Calculated properties

Within perturbation theory (r²SCAN), Te2O5 [P21] is found to have an electronic permittivity, as AMSET was given it of 4.3.
Within perturbation theory (r²SCAN+U), Ba$_4$Cu$_2$O$_7$ [P2$_1$/c, No. 14] is found to have an electronic permittivity, as AMSET was given it of 6.1.
Within perturbation theory (r²SCAN), InSc$_3$Se$_6$ [R3, No. 146] is found to have an electronic permittivity, as AMSET was given it of 9.2.
Within perturbation theory (r²SCAN), LaAgOTe [P4/nmm] (temperature: 900, bands: hse06, carriers: holes, doping: 19) is found to have an electronic permittivity, as AMSET was given it of 7.5.
RbIn5S8 [C2/m] was studied in perturbation theory (r²SCAN), where its electronic permittivity, as AMSET was given it equals 6.3.
F$_4$Hg$_3$Se [Cc, No. 9] was studied in perturbation theory (r²SCAN), where its electronic permittivity, as AMSET was given it equals 4.3.
Within perturbation theory (r²SCAN), CaMg2Bi2 [P-3m1] is found to have an electronic permittivity, as AMSET was given it of 10.8.
Within perturbation theory (r²SCAN), InSTe [P2$_1$, No. 4] (temperature: 900, bands: hse06, carriers: electrons, doping: 19) is found to have an electronic permittivity, as AMSET was given it of 7.6.